compound	symmetry	system	method	remark	result
LiBaTeF	P4/nmm	(103) surface	DFT (r2SCAN)	-	specific surface energy 0.54 J/m2
magnesium sulphide (MgS)	R3m	-	DFT (r2SCAN)	-	net magnetic moment μ 0.00 Bohr magnetons per atom
yttrium metaborate (YB<sub>3</sub>O<sub>6</sub>)	C2	-	hybrid DFT (HSE06)	-	calculated bandgap 6.75 eV
Ba<sub>2</sub>N<sub>8</sub>Si<sub>5</sub>	Pmn2<sub>1</sub>	-	DFT (r2SCAN)	-	shear modulus of elasticity 109 GPa; modulus of elasticity in tension 270 GPa
CeHf<sub>2</sub>N<sub>4</sub>	Pnma	-	DFT (r2SCAN)	-	net magnetic moment μ 0.00 Bohr magnetons per atom
BeN<sub>2</sub>O<sub>6</sub>(100) slab	I-42d	-	r²SCAN+rVV10	-	VBM depth below vacuum 7.49 eV
monocalcium gallate (CaGa<sub>2</sub>O<sub>4</sub>)	Pna2<sub>1</sub>	-	hybrid DFT (HSE06)	-	calculated min. direct gap 4.86 eV; ρ 4.39 g/cm³; energy relative to competing phases 1 meV atom⁻¹
LiNi2H3	I4/mmm	-	DFT (r2SCAN)	the magnetic order is undecided	net magnetic moment μ 0.00 Bohr magnetons per atom
LiSn<sub>2</sub>Te<sub>3</sub>(01-13) slab	P-3m1	-	r²SCAN+rVV10	-	specific surface energy 0.38 J/m2
ordered Cs<sub>0.5</sub>Rb<sub>0.5</sub>Hf<sub>2</sub>Zr<sub>2</sub>N<sub>5</sub>	P2/m	-	DFT (r2SCAN)	-	ΔE<sub>f</sub> -1.67 eV/atom
BaPbSe<sub>2</sub>	C2/c	substitutional K on the Ba site	r²SCAN, against HSE06's band edges	-	acceptor transition level relative to the valence band maximum 0.20 eV; deepest defect transition level, from the nearer of the VBM and CBM 0.20 eV; defect emission peak energy 1.60 eV; classical capture barrier 1.48 eV
CaCl2	Pa-3	(111) surface	r²SCAN+rVV10	-	specific surface energy 0.39 J/m2
Cl<sub>10</sub>HfW<sub>3</sub>	C2/m	gap: G0W0, wavelength: 589, thickness: 500	r²SCAN with spin-orbit coupling, by independent particles and with the shift to G0W0's gap, where absorption reaches 1 per μm	-	photon energy at α = 1 × 10⁴ cm⁻¹ including spin-orbit coupling (SOC) 4.74 eV
AgZn2GaSe4	I-42m	-	hybrid DFT (HSE06)	-	calculated bandgap 1.84 eV
AgWO4	P-1	-	r²SCAN+U	-	ΔE<sub>f</sub> -1.52 eV/atom
Au<sub>4</sub>CuRb	P-6m2	-	DFT (r2SCAN)	-	B<sub>0</sub> 79 GPa
MoSb<sub>2</sub>Y<sub>6</sub>(10-10) slab	P-62m	-	DFT (r2SCAN)	-	specific surface energy 0.89 J/m2
Cl<sub>4</sub>LiNd(101) slab	I4<sub>1</sub>/a	-	r²SCAN+rVV10	4f levels left out	VBM depth below vacuum 7.85 eV
As<sub>14</sub>Ba<sub>14</sub>Hg<sub>7</sub>KNa<sub>13</sub>Ra<sub>7</sub>S<sub>14</sub>	P3	-	hybrid DFT (HSE06)	-	calculated bandgap 1.63 eV
L10 manganese aluminum	-	double counting: fixed, kelvin: 600, wavelength: 633	r²SCAN+DMFT at 600 K with a fixed double counting	-	paramagnetic gap from the DMFT optics calculation 0.0 eV; DMFT reflectance at 633 nm 52 %
Ca<sub>3</sub>O<sub>12</sub>PbTi<sub>4</sub>(0001) slab	R-3	-	DFT (r2SCAN)	-	VBM depth below vacuum 5.48 eV
Pt2Bi	P63/mmc	-	r²SCAN+rVV10	-	ΔE<sub>f</sub> 0.06 eV/atom
Mg2(O2)Cl2	P-3m1	-	r²SCAN+rVV10	-	net magnetic moment μ 0.00 Bohr magnetons per atom
Mg<sub>2</sub>NdO<sub>6</sub>Sb	R-3	-	DFT (r2SCAN)	-	B<sub>0</sub> 140 GPa
AlFe<sub>2</sub>Mn<sub>2</sub>SiVW(100) slab	P-4m2	no spin	DFT (r2SCAN)	-	specific surface energy 3.21 J/m2
SO3	P21/c	-	evGW0 from r²SCAN	-	minimum vertical QP gap in eigenvalue-only self-consistent GW with fixed W (evGW0) 10.05 eV
Sm5Pt2In	I4/mcm	-	DFT (r2SCAN)	-	B<sub>0</sub> 60 GPa
GeMg<sub>35</sub>Mn<sub>4</sub>O<sub>40</sub>	Cm	-	r²SCAN+U	-	ΔE<sub>f</sub> -2.86 eV/atom
AlFe<sub>3</sub>Si<sub>2</sub>(102) slab	P4/mmm	no spin	DFT (r2SCAN)	-	specific surface energy 2.76 J/m2
CScV	C2/m	-	DFT (r2SCAN)	-	net magnetic moment μ 0.00 Bohr magnetons per atom
N<sub>2</sub>TeZr<sub>2</sub>	Pnma	-	r²SCAN+rVV10	-	B<sub>0</sub> 106 GPa
HfO<sub>6</sub>Sn<sub>2</sub>	P4<sub>2</sub>/mnm	-	DFT (r2SCAN)	-	ρ 7.69 g/cm³; energy relative to competing phases 34 meV atom⁻¹; E<sub>coh</sub> 5.80 eV/atom